4H-SiC, oxygen interstitial defect, 4H phase, 1 × 10^20 cm^-3 of defects with charge -2, ignoring scattering by free carriers, mean over crystal directions by HSE06 (partly with r2SCAN force constants) + T-matrix and Boltzmann transport (remark: the same calculation in r2SCAN missed its lab check on dopants that give free carriers; the defect's scattering is probably a little low) => phonon heat conductivity at a temperature of 200 K 501 W m⁻¹ K⁻¹, phonon heat conductivity at a temperature of 400 K 202 W m⁻¹ K⁻¹, phonon heat conductivity at a temperature of 600 K 130 W m⁻¹ K⁻¹
Ir_1 on clean InAs(110) by rev-vdW-DF2 (remark: the same calculation in r2SCAN+rVV10 missed its lab check on barriers; the adatom is metastable, as it's lower once it enters or rearranges the surface; it may sink or react before it hops; it lies within the top layers, so is no ordinary adatom) => surface migration energy by the hopping mechanism, second easiest direction 2.010 eV
melt-quenched amorphous InGaZnO4 (quench rate 3 K/ps), In atom (with a share of the trapped electrons; neighbours O at 2.06, 2.11, 2.14 and 2.25 Å; nearest metal Ga at 2.77 Å; 1.98 Å from the defect) at an O vacancy (charge 0; the missing O was bonded to 2 In, 1 Ga and 1 Zn; nearest metals Ga at 1.5 Å, Zn at 1.8 Å, In at 2.0 Å, In at 2.5 Å and Zn at 3.3 Å) by r2SCAN ΔSCF (remark: not checked against measurements; a learned potential made the glass) => In 3d binding energy relative to the average for indium in the defect-free film -0.16 eV
GaN [P6_3mc], Ti_Ga at the (0001) extrinsic stacking fault, in the q = +1 charge state by PBEsol on r2SCAN geometries (remark: not checked against measurements) => dopant segregation energy at the site closest to the fault plane, taken from the side of the polar fault with the lower dopant energy, negative values meaning segregation is favored 0.165 eV, dopant segregation energy at the most favorable site near the fault, taken from the side of the polar fault with the lower dopant energy, negative values meaning segregation is favored 0.053 eV